## zincblende SiGe, F interstitial complexed with substitutional B on the Ge site (F_i–B_Ge), an ordered alloy, charge -1, spin 1/2, about Cs symmetry, nucleus: Si with 4 Ge at 2.38 to 2.40 Å, 5.54 Å from the atom with the most spin, mean of 2 alike
DD-PBE0 on HSE06 geometries results
remark: this charge is never the stable one; probably depends on the cell's size; the isotropic part lacks core polarization
isotropic ²⁹Si hyperfine coupling a: -28.0 MHz
axial ²⁹Si hyperfine coupling b (A∥ = a + 2b): -2.05 MHz

## 4H-SiC (P63mc), Sc on Si's site next to interstitial C, 4H polytype, charge 0, spin 1/2, on the quasi-cubic site of Si, about Cs symmetry, nucleus: Si with 4 C at 1.75 to 1.86 Å, 2.82 Å from the atom with the most spin
PBEsol on HSE06 geometries results
remark: the isotropic part lacks core polarization
isotropic ²⁹Si hyperfine coupling a: -73.1 MHz
axial ²⁹Si hyperfine coupling b (A∥ = a + 2b): -11.8 MHz

## low quartz (silicon dioxide), substitutional Sn on the Si site complexed with substitutional Ge on the Si site (Sn_Si–Ge_Si), charge -1, spin 1/2, about C1 symmetry, nucleus: Si with 4 O at 1.58 to 1.63 Å, 3.34 Å from the atom with the most spin
DD-PBE0 on HSE06 geometries results
remark: a lower, rearranged state exists; the isotropic part lacks core polarization
isotropic ²⁹Si hyperfine coupling a: -11.7 MHz
axial ²⁹Si hyperfine coupling b (A∥ = a + 2b): -0.75 MHz

## diamond cubic Si (Fd-3m), Au on Si's site next to Sn on Si's site, charge 0, spin 1/2, about Cs symmetry, nucleus: Si with 4 Si at 2.36 to 2.37 Å, 3.82 Å from the atom with the most spin, mean of 2 alike
PBEsol on HSE06 geometries results
remark: the isotropic part lacks core polarization
isotropic ²⁹Si hyperfine coupling a: -9.49 MHz
axial ²⁹Si hyperfine coupling b (A∥ = a + 2b): -2.36 MHz

## β-silicon nitride, Si-on-N antisite complexed with substitutional Hf on the Si site (Si_N–Hf_Si), charge 0, spin 1/2, on the N site with 3 Si at a mean 1.74 Å, about C1 symmetry, nucleus: Si with 1 N at 2.03 Å and 2 Si at 2.34 to 2.35 Å, part of the defect and with the most spin
DD-PBE0 on HSE06 geometries results
remark: the isotropic part lacks core polarization
isotropic ²⁹Si hyperfine coupling a: -93.1 MHz
axial ²⁹Si hyperfine coupling b (A∥ = a + 2b): -58.0 MHz